DFT results

According to DFT-r2SCAN, a neutral As vacancy in GaB₂As₂Sb in Cm, #8 (30-atom host supercell) (remark: doubtful: a label or description may not fit the structure that was computed) has an average outward movement of the atoms coordinating the defect site of 0.016 Å.
According to DFT-r2SCAN, a neutral Rh-on-Zr antisite in MgZrRhNi in F-43m (32-atom cell) has an average outward movement of the atoms coordinating the defect site of -0.035 Å and a maximum atomic displacement in the host lattice of 0.083 Å.
According to DFT-r2SCAN, a neutral Mg vacancy (site 2 of 4) in Mg₄Sn₃Ge₃O₁₆ in P3m1, #156 (26-atom host supercell) has an average outward movement of the atoms coordinating the defect site of 0.088 Å and a maximum atomic displacement in the host lattice of 0.139 Å.
At the DFT-r2SCAN level, a neutral Sc vacancy in Sc-Mo-Ga compound Sc₂MoGa₅ in I4mm, #107 (32-atom host supercell) shows an average outward movement of the atoms coordinating the defect site of -0.079 Å and a maximum atomic displacement in the host lattice of 0.185 Å.
According to DFT-r2SCAN, a neutral Ge-on-Si antisite (site 2 of 2) in Ti5Pt5Ge2Si3 in Imm2 (30-atom cell) has an average outward movement of the atoms coordinating the defect site of 0.047 Å and a maximum atomic displacement in the host lattice of 0.051 Å.
According to DFT-r2SCAN, a neutral O vacancy (site 2 of 3) in ruthenium oxide Ru₂O₅ in C2/m, #12 (28-atom host supercell) has an average outward movement of the atoms coordinating the defect site of -0.065 Å and a maximum atomic displacement in the host lattice of 0.122 Å.
According to DFT-r2SCAN, a neutral Pd vacancy (5-fold site) in La2Pd3Zn4Al in P-4m2 (30-atom cell) has an average outward movement of the atoms coordinating the defect site of -0.078 Å and a maximum atomic displacement in the host lattice of 0.378 Å.
At the DFT-r2SCAN level, a neutral Fe vacancy in tantalum iron lead oxide TaFe₂Pb₃O₉ in P-3m1, #164 (30-atom host supercell) shows an average outward movement of the atoms coordinating the defect site of 0.188 Å and a maximum atomic displacement in the host lattice of 0.836 Å.
According to DFT-r2SCAN, a neutral Zr vacancy (next to 2 Ge and 2 P) in Zr₄GeP₂ in P2₁/m, #11 (28-atom host supercell) has an average outward movement of the atoms coordinating the defect site of -0.121 Å and a maximum atomic displacement in the host lattice of 0.172 Å.
According to DFT-r2SCAN, a neutral Pt-on-Ga antisite defect (site 2 of 3) in Ba-Pt-Pd-Ga compound Ba₂Pt₃PdGa₄ in C222, #21 (30-atom host supercell) has an average outward movement of the atoms coordinating the defect site of 0.122 Å and a maximum atomic displacement in the host lattice of 0.123 Å.
According to DFT-r2SCAN, a neutral N vacancy (site 1 of 2) in Nb2CN in P-6m2 (48-atom cell) has an average outward movement of the atoms coordinating the defect site of 0.031 Å and a maximum atomic displacement in the host lattice of 0.035 Å.
According to DFT-r2SCAN, a neutral Ru vacancy (site 3 of 5) in Ru-Rh compound Ru₅Rh in C2/m, #12 (36-atom host supercell) has an average outward movement of the atoms coordinating the defect site of -0.017 Å and a maximum atomic displacement in the host lattice of 0.052 Å.
At the DFT-r2SCAN level, a neutral Ga vacancy (site 7 of 7) in Ga₇P₄As₂Sb in Cm, #8 (42-atom host supercell) shows an average outward movement of the atoms coordinating the defect site of -0.038 Å and a maximum atomic displacement in the host lattice of 0.156 Å.
At the DFT-r2SCAN level, a neutral Zn-on-Pt antisite defect (3-fold site) in Sr-Pt-Zn compound Sr₃Pt₄Zn₄ in Immm, #71 (33-atom host supercell) shows an average outward movement of the atoms coordinating the defect site of 0.000 Å and a maximum atomic displacement in the host lattice of 0.099 Å.
At the DFT-r2SCAN level, a neutral Hg vacancy in cadmium mercury zinc selenide Cd₂HgZnSe₄ in Amm2, #38 (32-atom host supercell) shows an average outward movement of the atoms coordinating the defect site of -0.262 Å and a maximum atomic displacement in the host lattice of 0.367 Å.
At the DFT-r2SCAN level, a neutral Al vacancy (next to 8 Cu and 4 Ni) in Ni-Cu-Al compound NiCu₅Al₂ in P4/mmm, #123 (32-atom host supercell) shows an average outward movement of the atoms coordinating the defect site of -0.027 Å and a maximum atomic displacement in the host lattice of 0.054 Å.